Calculations on cubic BAs (carriers: both) with PBEsol, with the gap widened to HSE06's yield an electronic permittivity with the gap widened to HSE06's of 8.8 and a static permittivity with the gap widened to HSE06's of 8.9.
With PBEsol, with the gap widened to HSE06's, we obtain for LiAlSi2C3 [Cmc2_1] (carriers: holes) an electronic permittivity with the gap widened to HSE06's of 6.8 and a static permittivity with the gap widened to HSE06's of 12.1.
With PBEsol, with the gap widened to HSE06's, we obtain for sulvanite-type Cu3TaTe4 (carriers: holes) an electronic permittivity with the gap widened to HSE06's of 8.7 and a static permittivity with the gap widened to HSE06's of 9.1.
Calculations on 3R-CuInO2 (carriers: holes) with PBEsol, with the gap widened to HSE06's yield an electronic permittivity with the gap widened to HSE06's of 4.8 and a static permittivity with the gap widened to HSE06's of 8.1.